Computed values

defect chalcopyrite Ga2CdTe4 (I-4, No. 82)
functional: r²SCAN
calculated E_g (direct): 1.60 eV